Computed values

PET-OMat-S (machine-learned potential) gives Sc4Zn in I4/mmm a formation energy of -0.12 eV per atom.

DFT-PBEsol predicts that Ti2NbSn in Cmcm has a formation energy of -0.38 eV per atom.

rVV10 predicts that Cu4Zn2TiGeS8 in Pm (remark: doubtful: it includes the strain energy of another functional's geometry) has a formation energy of -0.71 eV per atom.

DFT-PBEsol gives Fr2TeS2 in Cmc21 a formation energy of -0.80 eV per atom.

hybrid DFT (HSE06) gives HfSn2SiO8 in Immm a formation energy of -2.32 eV per atom.

hybrid DFT (HSE06) gives SrPtZn in P4/nmm (remark: doubtful: it includes the strain energy of another functional's geometry) a formation energy of -0.73 eV per atom.

SevenNet-l3i5 (machine-learned potential) gives Cd2Sn4SeS5 in Amm2 (remark: doubtful: it includes the strain energy of another functional's geometry) a formation energy of -0.44 eV per atom.

rMS-RPBEl gives TiPdGe in P-6m2 (remark: doubtful: it includes the strain energy of another functional's geometry) a formation energy of -0.74 eV per atom.

r2SCAN+SOC predicts that BaMgAu2Zn in I-4m2 (remark: doubtful: it includes the strain energy of another functional's geometry) has a formation energy of -0.61 eV per atom.

hybrid DFT (HSE06) predicts that Cd5Se4Te in I-4 has a formation energy of -0.73 eV per atom.

BEEF-vdW predicts that SrNa2SeS in C2/m has a formation energy of -1.54 eV per atom.

HSE06+D3(BJ) gives AlGaSe2 in Cm a formation energy of -0.74 eV per atom.